Mo2AlC(11-20) surface [R3m, #160], film thickness 9.0 Å / r²SCAN / WF 4.0 eV
ordered Hf1.5Zr0.5Rh [P4/mmm, #123], point defect Vac(Hf) (q = 0) (13-fold site), 24-atom cell, μi = μi(pure element) / vdW-DF3-opt1 (remark: doubtful: it includes the strain energy of another functional's geometry) / formation energy 2.7 eV
ThP2S6 [P4_2/m, #84], point defect O(i) (q = 0), periodic cell with 36 atoms / HSE / largest atomic shift in the host crystal 0.802 Å
LaGaAl2O6 [P-1] / WC (remark: doubtful: it includes the strain energy of another functional's geometry) / ΔE_mix vs. P21/m LaAlO3 and P21/m GaAlO3 19.77 meV per atom